First-principles data

We ran r2SCAN meta-GGA on RhNb6C4 (space group Cmcm, orthorhombic) and found that its Im ε_inter at ħω = 3 eV is 15 and its Im ε_inter at ħω = 5 eV is 12.
When MnScSi (space group P4/nmm, tetragonal) is calculated with r2SCAN meta-GGA, the Im ε_inter at ħω = 0.5 eV is 26, the Im ε_inter at ħω = 0.75 eV is 31, the Im ε_inter at ħω = 1 eV is 29, the Im ε_inter at ħω = 1.25 eV is 27, the Im ε_inter at ħω = 1.5 eV is 23 and the Im ε_inter at ħω = 2 eV is 17.
We ran r2SCAN meta-GGA on Pd6AlSe2 (space group I4mm) and found that its Im ε_inter at ħω = 3 eV is 8.7 and its Im ε_inter at ħω = 5 eV is 3.8.
When AuPd2SrGe (space group P4/nmm, tetragonal) is calculated with r2SCAN meta-GGA, the Im ε_inter at ħω = 3 eV is 10 and the Im ε_inter at ħω = 5 eV is 4.1.
When Ga4RhY (space group Pmma, orthorhombic) is calculated with r2SCAN meta-GGA, the Im ε_inter at ħω = 3 eV is 17 and the Im ε_inter at ħω = 5 eV is 10.
We ran r2SCAN meta-GGA on IrNbSi (space group Pnma, orthorhombic) and found that its Im ε_inter at ħω = 0.5 eV is 34, its Im ε_inter at ħω = 0.75 eV is 30, its Im ε_inter at ħω = 1 eV is 29, its Im ε_inter at ħω = 1.25 eV is 26, its Im ε_inter at ħω = 1.5 eV is 30 and its Im ε_inter at ħω = 2 eV is 27.
We ran r²SCAN+rVV10 on BiPd2Sr2 (space group Immm, orthorhombic) and found that its Im ε_inter at ħω = 0.5 eV is 10, its Im ε_inter at ħω = 0.75 eV is 6.5, its Im ε_inter at ħω = 1 eV is 10, its Im ε_inter at ħω = 1.25 eV is 13, its Im ε_inter at ħω = 1.5 eV is 14 and its Im ε_inter at ħω = 2 eV is 17.
When AlTh2Si2 (space group Immm, orthorhombic) is calculated with r2SCAN meta-GGA, the Im ε_inter at ħω = 0.5 eV is 55, the Im ε_inter at ħω = 0.75 eV is 34, the Im ε_inter at ħω = 1 eV is 35, the Im ε_inter at ħω = 1.25 eV is 35, the Im ε_inter at ħω = 1.5 eV is 31 and the Im ε_inter at ħω = 2 eV is 27.
When Sc3CSe2 (space group Immm, orthorhombic) is calculated with r2SCAN meta-GGA, the Im ε_inter at ħω = 0.5 eV is 9.1, the Im ε_inter at ħω = 0.75 eV is 1.1, the Im ε_inter at ħω = 1 eV is 0.22, the Im ε_inter at ħω = 1.25 eV is 0.22, the Im ε_inter at ħω = 1.5 eV is 0.39 and the Im ε_inter at ħω = 2 eV is 4.8.
When Ga2Cu3 (space group C2/m, monoclinic) is calculated with r2SCAN meta-GGA, the Im ε_inter at ħω = 3 eV is 9.2 and the Im ε_inter at ħω = 5 eV is 8.9.
We ran r²SCAN+rVV10 on AuAgTe2S2 (space group P2/c, monoclinic) and found that its Im ε_inter at ħω = 3 eV is 9.4 and its Im ε_inter at ħω = 5 eV is 8.3.
When AgRuBaP (space group P4/nmm, tetragonal) is calculated with r2SCAN meta-GGA, the Im ε_inter at ħω = 3 eV is 9.4 and the Im ε_inter at ħω = 5 eV is 6.4.
When ZnCuIrMg3Y3 (space group P-6, hexagonal) is calculated with r2SCAN meta-GGA, the Im ε_inter at ħω = 0.5 eV is 83, the Im ε_inter at ħω = 0.75 eV is 50, the Im ε_inter at ħω = 1 eV is 36, the Im ε_inter at ħω = 1.25 eV is 22, the Im ε_inter at ħω = 1.5 eV is 23 and the Im ε_inter at ħω = 2 eV is 17.
We ran r2SCAN meta-GGA on manganese metal (Mn) (space group Cmcm, orthorhombic) and found that its Im ε_inter at ħω = 3 eV is 10 and its Im ε_inter at ħω = 5 eV is 10.
We ran r2SCAN meta-GGA on Ir8ZrY3 (space group R3m, rhombohedral) and found that its Im ε_inter at ħω = 0.5 eV is 85, its Im ε_inter at ħω = 0.75 eV is 75, its Im ε_inter at ħω = 1 eV is 62, its Im ε_inter at ħω = 1.25 eV is 45, its Im ε_inter at ħω = 1.5 eV is 36 and its Im ε_inter at ħω = 2 eV is 41.
We ran r2SCAN meta-GGA on Ti2PdCu (space group P4/mmm) and found that its Im ε_inter at ħω = 3 eV is 13 and its Im ε_inter at ħω = 5 eV is 9.8.
We ran r2SCAN meta-GGA on GaMoTiC (space group P-6m2, hexagonal) and found that its Im ε_inter at ħω = 0.5 eV is 50, its Im ε_inter at ħω = 0.75 eV is 34, its Im ε_inter at ħω = 1 eV is 23, its Im ε_inter at ħω = 1.25 eV is 31, its Im ε_inter at ħω = 1.5 eV is 21 and its Im ε_inter at ħω = 2 eV is 18.
When AlCuIrMg3Y3 (space group P-6, hexagonal) is calculated with r2SCAN meta-GGA, the Im ε_inter at ħω = 3 eV is 9.8 and the Im ε_inter at ħω = 5 eV is 6.2.
We ran r2SCAN meta-GGA on Ga5Pt2La4 (space group P2/m, monoclinic) and found that its Im ε_inter at ħω = 3 eV is 10 and its Im ε_inter at ħω = 5 eV is 7.6.
When Pd8Ga2B (space group C2/m) is calculated with r2SCAN meta-GGA, the Im ε_inter at ħω = 0.5 eV is 91, the Im ε_inter at ħω = 0.75 eV is 50, the Im ε_inter at ħω = 1 eV is 31, the Im ε_inter at ħω = 1.25 eV is 24, the Im ε_inter at ħω = 1.5 eV is 22 and the Im ε_inter at ħω = 2 eV is 19.
When InAu2Ba2 (space group Cmmm, orthorhombic) is calculated with r2SCAN meta-GGA, the Im ε_inter at ħω = 3 eV is 6.3 and the Im ε_inter at ħω = 5 eV is 5.1.
We ran r2SCAN meta-GGA on HfMn2 (space group R-3m) and found that its Im ε_inter at ħω = 3 eV is 17 and its Im ε_inter at ħω = 5 eV is 8.9.
We ran r2SCAN meta-GGA on MoWV2 (space group F-43m, cubic) and found that its Im ε_inter at ħω = 3 eV is 19 and its Im ε_inter at ħω = 5 eV is 16.
We ran r2SCAN meta-GGA on GaAu2CaGe (space group P4/nmm, tetragonal) and found that its Im ε_inter at ħω = 0.5 eV is 51, its Im ε_inter at ħω = 0.75 eV is 42, its Im ε_inter at ħω = 1 eV is 23, its Im ε_inter at ħω = 1.25 eV is 17, its Im ε_inter at ħω = 1.5 eV is 13 and its Im ε_inter at ħω = 2 eV is 14.